gas-phase dissociation Al(nPr)Cl → AlCl + nPr
functional: B2GP-PLYP-D3(BJ)//ωB97X-D3(BJ)
remark: not checked against measurements
bond dissociation energy at 0 K: 1.28 eV

[Ce(HO2)2(H2O)5]+ in aqueous media, square antiprismatic, doublet, ligand bound by 2 O and 1 OH, protonated at O and coordinated O; ligand, in any protonation state: peroxide
functional: B3LYP-D4/C-PCM with 12 explicit outer waters
mean bond length from Ce to the ligand's O: 2.382 Å
mean bond length from Ce to the ligand's OH: 2.650 Å
mean bond length from Ce to water: 2.621 Å
number of hydrogen bonds donated to the outer waters: 11
number of hydrogen bonds accepted from the outer waters: 8

β-Ga2O3 (space group C2/m, no. 12), Zr-vacancy pair (Zr_{Ga}–Vac_{Ga}), in the energetically most favorable arrangement on its migration route
functional: PBEsol
remark: depends on the cell's size; a rival form or path lies close; not checked against measurements
relaxation volume (charge -2, Fermi level at the valence band top): 9.3 Å³
relaxation volume (charge -2, Fermi level at the conduction band bottom): -5.3 Å³

anatase-type TiO2 with a clean exposed (101) plane, ordered monolayer of the alcohol C18H38O (R-OH → RO* + H*, R = octadecyl, H* on a surface anion), packing density 5.17 molecules/nm², 2 per supercell
functional: rev-vdW-DF2
remark: this kind of calculation missed its lab check; such changes were mostly too negative; protons moved, so the layer isn't quite the equation's product
change in work function on coating (the step in the vacuum level, with no band bending): -1.77 eV

monoclinic Hf0.25Zr0.75O2, space group P21/c, with Ge substituted on 3.12% of the cation sublattice, relaxed lattice parameters and positions (zero stress), one Zr24Hf7GeO64 SQS, no configurational averaging
functional: r2SCAN
mean static permittivity (at fixed strain): 19.6
lowest principal static permittivity (at fixed strain): 16.4
middle principal static permittivity (at fixed strain): 20.2
highest principal static permittivity (at fixed strain): 22.2

α-cristobalite SiO2 (101) with silanol number α_OH = 4.9 nm⁻² (single silanols), W atom (in Cl4W; bonded to 4 Cl, and to O of the surface) of the adsorbed product of the step O-H* + WCl5 → O-WCl4* + HCl, coverage = 0.61/nm2
functional: HSE06 ΔSCF on r2SCAN+rVV10 geometries
remark: its lab check passed, but had no case like this; its calibration, in a metal, may not carry over; the product may have lower forms; about the mean of a spin-split line; functionals disagree widely; less sure for a transition metal in a compound
core-level W 4f7/2 binding energy (from the vacuum level of the adsorbate-free surface, calibrated to one measured line): 42.12 eV

aqueous conversion of [As(HPO4)(OH)4]⁻ (trigonal bipyramidal, singlet, ligand bound by 1 phosphoryl O, protonated at phosphoryl O) to [AsO(H2PO4)(OH)3]⁻ (trigonal bipyramidal, singlet, ligand bound by 1 phosphoryl O, protonated at phosphoryl O ×2), balanced by liquid water; ligand, in any protonation state: phosphate
functional: LC-ωPBE-D3(BJ)/SMD//B3LYP-D4 with no outer waters
remark: not checked against measurements
standard Gibbs energy change at 25 °C: 11.8 kJ/mol

ligand redistribution TiF4(g) + BCl3(g) → TiClF3(g) + BCl2F(g)
functional: ωB97M-V//ωB97X-D3(BJ)
remark: not checked against measurements
reaction enthalpy at 298 K: -31.8 kJ/mol
Gibbs energy of reaction at 100 °C and 1 bar: -39.4 kJ/mol
Gibbs energy of reaction at 200 °C and 1 bar: -41.3 kJ/mol
Gibbs energy of reaction at 300 °C and 1 bar: -43.2 kJ/mol
Gibbs energy of reaction at 400 °C and 1 bar: -45.1 kJ/mol

an O vacancy with added N near the interface of amorphous SiO2 on amorphous InGaZnO4, 2.2 Å into the amorphous InGaZnO4 from interface 1
functional: HSE06
remark: one site in one model
net spin moment (charge state +2): 1 μB
length of the N atom's shortest bond, to O (charge state +2): 1.336 Å
intrinsic atomic orbital (IAO) charge of the N atom (charge state +2): -0.47 e
largest Hirshfeld spin of one atom, on N (charge state +2): 0.60 μB

PH3 adsorbed on Si-terminated PtSi(011) (axes b < a < c)
functional: detailed balance with unit sticking on rev-vdW-DF2
remark: this method missed its lab check on binding energies
log10 of the desorption rate constant in s⁻¹ (200 °C): 8.2
log10 of the desorption rate constant in s⁻¹ (300 °C): 9.4
log10 of the desorption rate constant in s⁻¹ (400 °C): 10.3

Ge (space group Fd-3m, no. 227), Te solute atom at an Ge lattice site, coherent TB on (111),, defect charge of 0
functional: r2SCAN
remark: not checked against measurements; the reference site may not be converged; the charge may not stay on the guest; a lower structure may be missing
segregation energy (on the site nearest the fault plane, negative if bound): -0.122 eV
segregation energy (on the lowest site near the fault, negative if bound): -0.285 eV
change in the fault energy per 1% of sites (estimated for a dilute random solution): -6.7 mJ/m²

gaseous AlMe(NMe2)2, name: bis(dimethylamido)(methyl)aluminium
functional: ωB97M-V//ωB97X-D3(BJ)
vertical ionization energy: 7.88 eV

diamond (100) surface, initially bare with (2×1) symmetric dimers, with 23.7 × 10¹⁴ O atoms/cm² adsorbed, 1.01 nm² supercell
functional: r2SCAN+rVV10
remark: a rebuilt layer, which a real surface needn't reach; r2SCAN+rVV10's magnetism here may be an artefact; this method missed its lab check on level shifts
shift of the vacuum level from the unmodified surface (against the potential deep in the slab): 3.34 eV

transition state for the gas-phase protolysis reaction AlH(CH3)2 + CH3OH → AlH(CH3O)(CH3) + CH4, singlet-state reaction
functional: ωB97X-D3(BJ)
magnitude of the imaginary frequency: 1278 cm-1
Al-H distance (additional bond between the two reactants): 1.80 Å
Al-H Mayer bond order (additional bond between the two reactants): 0.14
total Hirshfeld charge on the first reactant's atoms: -0.02 e

polar orthorhombic (Pca21) ZrO2 with Zn on 3.12% of the cation sites and compensating vacancies on 1.56% of the O sites, (111) film at 0% biaxial strain, one quasi-random Zr31ZnO63 cell, single domain, axis 1 the long one and 3 along the polarization as counted from fluorite
functional: PBEsol
remark: not checked against measurements
elastic constant C44: 74 GPa
elastic constant C55: 74 GPa
elastic constant C66: 107 GPa

amorphous In-Ga-Zn oxide (In:Ga:Zn = 1:2:1), Ga atom (bonded to 4 O; to 5 O without the defect; 2.37 Å from the defect) at an O vacancy holding one H (charge +1; as H on metal; the missing O was bonded to 1 In, 2 Ga and 1 Zn; nearest metals Zn at 1.9 Å, In at 2.0 Å, Ga at 2.4 Å, Ga at 2.9 Å and Ga at 3.2 Å)
functional: HSE06 on r2SCAN geometries
remark: such values missed their lab check; a learned potential made the glass; includes a lasting rearrangement of the glass
quadrupole coupling C_Q of ⁷¹Ga: 24.6 MHz

amorphous In-Ga-Zn oxide (In:Ga:Zn = 1:3:6), Zn atom (with a share of the trapped electrons; neighbours O at 1.89 and 1.97 Å; nearest metal Ga at 2.37 Å; 2.52 Å from the defect) at an O vacancy holding one H (charge -1; as H on metal; the missing O was bonded to 2 Ga and 1 Zn; nearest metals Ga at 1.8 Å, Zn at 2.0 Å, Ga at 2.4 Å, Zn at 2.5 Å and Zn at 3.1 Å)
functional: r2SCAN
remark: a learned potential made the glass; it may ionize in a larger cell; metals trap two of the electrons, and in HSE06 such forms are almost never as stable as charge +1
gain of s electrons in the atom's sphere (relative to the same atom without the defect): 0.08

Si0.5Ge0.5(100)-(2×1), with one H on each dimer atom, F atom (in C2H2F3O2; bonded to C; one of 3 alike) of reacted CF3COOH (turned into C2H2F3O2 (with H from the slab, on Si)), coverage 0.82 per nm²
functional: HSE06 ΔSCF on r2SCAN+rVV10 geometries
remark: one random arrangement of the alloy; other products may be lower
core-level F 1s binding energy (from the vacuum level of the adsorbate-free surface, calibrated to one measured line): 692.96 eV

otherwise H-covered Si(001)-2×1, reaction Si3H8(g) → Si3H7* + H* (dissociative adsorption) at the two atoms of one dimer (bare Si and bare Si), 2.36 nm² cell
functional: r2SCAN+rVV10
Si-Si distance at the transition state (a bond that the reaction forms): 2.88 Å
H-Si distance at the transition state (a bond that the reaction forms): 1.61 Å
Si-H distance at the transition state (a bond that the reaction breaks): 1.72 Å

asymmetric 43.1° grain boundary (3 -15 5)/(13 -9 3) (Σ37) in bcc Mo
functional: r2SCAN + Landauer transport
remark: this method missed its lab check
specific resistance: 1.03 fΩ m²
mean electron reflection probability (incident from the (3 -15 5) grain): 55.8 %
mean electron reflection probability (incident from the (13 -9 3) grain): 54.7 %
Landauer conductance per area: 0.5386 ×10¹⁵ S/m²

layered hexagonal phase of Ga0.75Sc0.25N with a lanthanum cation fraction of 8.33%, constrained to stay flat, relaxed lattice parameters and positions (zero stress), one Ga32Sc12La4N48 SQS, no configurational averaging
functional: r2SCAN
remark: the same calculation in HSE06 missed its lab check
computed band gap (counting any defect levels): 1.67 eV

bare Ru(0001), surface Ru atom (bonded to 9 Ru, and to Cl of the adsorbate; level with the adsorbate-free surface's top heavy atom; one of 3 alike) beside reacted SiCl2 (split into ClSi (on Ru) and Cl (on Ru)), coverage 0.99 per nm²
functional: r2SCAN+rVV10
remark: other products may be lower
shortest bond length Ru-Ru: 2.58 Å
longest bond length Ru-Ru: 2.75 Å
bond length Ru-Cl (to the adsorbate): 2.45 Å

NH3 adlayer on Si-terminated TaSi2(10-12), supercell area of 1.53 nm²
functional: optB88-vdW//rev-vdW-DF2
remark: not checked against measurements
mean adsorption energy per adsorbate (negative if bound) (0.7 per nm²): -0.87 eV
mean adsorption energy per adsorbate (negative if bound) (2.6 per nm²): -0.69 eV
mean adsorption energy per adsorbate (negative if bound) (3.9 per nm²): -0.58 eV
mean adsorption energy per adsorbate (negative if bound) (4.6 per nm²): -0.52 eV
mean adsorption energy per adsorbate (negative if bound) (5.2 per nm²): -0.44 eV

formation of 2 O* from surface-bound O2 on the (111) facet of Ir with CH2CHCH2 already adsorbed at an areal density of 2.9 nm⁻², supercell area of 1.03 nm²
functional: harmonic transition-state theory on optB88-vdW//rev-vdW-DF2
remark: the same calculation in rev-vdW-DF2 missed its lab check on clean surfaces' barriers
log10 of the forward rate constant in s⁻¹ (200 °C): 12.5
log10 of the forward rate constant in s⁻¹ (300 °C): 12.6
log10 of the forward rate constant in s⁻¹ (400 °C): 12.7
log10 of the backward rate constant in s⁻¹ (300 °C, per site at unit coverages): -7.5